* diffusion of the interstitial N along the coincidence interface of tetragonal MoSi2(110) with N-terminated TiN(111), matched at 4:9 surface cells, rotated by 0.1°, TiN strained by 0.9% and 0.6%: DFT (r2SCAN) (remark: this method missed its lab check; an idealized interface) E_seg relative to the same defect in bulk MoSi2 (negative = bound) -3.41 eV